Calculated properties

## amorphous InGaZnO4 (cooled at 3 K/ps), O atom (bonded to 1 In, 1 Ga and 1 Zn; 3.46 Å from the defect) at an O vacancy holding two H (charge 0; as two H on metals; the missing O was bonded to 2 In and 1 Ga; nearest metals Ga at 1.9 Å, In at 2.0 Å, In at 2.5 Å, Zn at 3.1 Å and Ga at 3.4 Å)
LAK on r2SCAN geometries results
remark: such values missed their lab check; a learned potential made the glass
C_Q(¹⁷O): 3.22 MHz